Calculated properties

When AgAlGeS4 (I-4) (+2% uniaxial strain along [001]) is calculated with DFT-HSE06 (remark: doubtful), the effective mass of electrons is 0.80 m₀.
We ran HSE06+D3 on C7BrF4N (Pna2_1) (at 4 GPa) and found that its effective mass of electrons is 2.57 m₀.
We ran DFT-r2SCAN on RbCrTe2 (C2/c) (remark: doubtful) and found that its effective mass of electrons is 1.24 m₀.
We ran DFT-PBEsol on NaLiSc2S4 (P3m1) (-4.5% biaxial strain in the (0001) plane, other dimensions held) and found that its effective mass of electrons is 0.62 m₀.
We ran N12 on SrZrTeO6 (P312) and found that its effective mass of electrons is 0.63 m₀.
When C6H6AlIO2 (P-1) (at 2 GPa) is calculated with HSE06+D3 (remark: doubtful), the effective mass of electrons is 2.57 m₀.
We ran r²SCAN+D3(BJ) on C7H6As2 (P2_1) (on the lattice of C7H6P2) and found that its effective mass of electrons is 1.86 m₀.
When LuAP (R3m) (on the lattice of BiAlO3) is calculated with DFT-HSE06, the effective mass of electrons is 0.37 m₀.
We ran optB86b-vdW on O1-nickel dioxide (P-3m1) (+3% uniaxial strain along [0001], other dimensions held) (remark: doubtful: it relaxed to a cell whose proportions differ from the given one's by over 8%) and found that its effective mass of electrons is 0.81 m₀.
We ran DFT-HSE06 on NaYIn2Cl6 (R3) (remark: doubtful) and found that its effective mass of electrons is 0.69 m₀.
When MgCd2Se3 (P3m1) (on the lattice of MgCd2S3) is calculated with PBEsol+D3, the effective mass of electrons is 0.12 m₀.
We ran DFT-r2SCAN on Sr2BiSbO6 (R-3) and found that its effective mass of electrons is 0.47 m₀.
We ran DFT-HSE06 on alpha-calcium fluoride (+0.5% uniaxial strain along [111]) and found that its effective mass of electrons is 0.55 m₀.
When Na2ZnBr4 (Cmmm) is calculated with DFT-r2SCAN, the effective mass of electrons is 0.40 m₀.
We ran DFT (LDA) on CaMg5As4 (P-3m1) (+2% biaxial strain in the (0001) plane) (remark: doubtful: the k-points may have missed a band edge, or a crossing of bands) and found that its effective mass of electrons is 0.39 m₀.
When C8H8I4 (P2_1/c) (on the lattice of C8H8Br4) is calculated with HSE06+D3, the effective mass of electrons is 1.41 m₀.
When C2H6Br5SeTa (Cmc2_1) is calculated with r²SCAN+D3(BJ) (remark: doubtful), the effective mass of electrons is 3.78 m₀.
We ran DFT-PBEsol on Zn4SSe3 (Amm2) (-0.5% uniaxial strain along [010]) and found that its effective mass of electrons is 0.11 m₀.
We ran DFT-PBEsol on CsInS2 (R-3m) (on the lattice of CsScS2) and found that its effective mass of electrons is 0.35 m₀.
When CH7P7O4 (Pc) (-1% biaxial strain in the (100) plane) is calculated with HISS (remark: doubtful: the result may have an error that comes from the set-up or the analysis), the effective mass of electrons is 2.42 m₀.
When Sr4GeSeCl2 (P2/m) is calculated with DFT-r2SCAN (remark: doubtful: the gap is so narrow that the bands may be inverted), the effective mass of electrons is 0.25 m₀.
When YAgSeTe (R-3m) is calculated with DFT-r2SCAN, the effective mass of electrons is 0.56 m₀.
When Ba10N4SeS3 (P1) is calculated with DFT-PBEsol, the effective mass of electrons is 0.36 m₀.
When Mg3SiS2F6 (P-3m1) is calculated with MS0, the effective mass of electrons is 0.36 m₀.